Calculated properties

nickel disilicide [Fm-3m, No. 225], W_i diffusion / optB86b-vdW on r²SCAN geometries (remark: not checked against measurements) / migration barrier in all three dimensions 5.09 eV / solution energy at the highest saddle point, relative to bulk W 5.94 eV
Si(111) surface with each topmost Si atom capped by one CH3, F atom (bonded to Si of the surface) of reacted XeF2 (split into Xe (with no bond to the surface), CH3F (with CH3 from the slab, with no bond to the surface) and F (on Si)), 0.87 nm⁻² coverage / r²SCAN+rVV10 (remark: other products may be lower) / bond length between adsorbate F and surface Si 1.64 Å / vertical distance above the highest heavy atom of the adsorbate-free surface -0.4 Å
HCOOH adsorbed on fluorinated bixbyite Y2O3(111), with 3.1 bridging F per nm², coverage 0.52 per nm², intact / rev-vdW-DF2//r²SCAN+rVV10 (remark: not checked against measurements; at best metastable, as a reacted form is lower in r2SCAN+rVV10) / E_ads (negative for stable adsorption) -1.12 eV
reaction Zr(C2H5)Cp2Cl* → Zr(C2H4)Cp2Cl* + H* on Al-terminated D023-ZrAl3(110) / harmonic transition-state theory on RPBE//rev-vdW-DF2 / log10 k_f(200 °C) in s⁻¹ 1.1 / log10 k_f(300 °C) in s⁻¹ 3.0 / log10 k_f(400 °C) in s⁻¹ 4.4 / log10 k_b (s⁻¹ per site, unit coverages) at 300 °C 5.1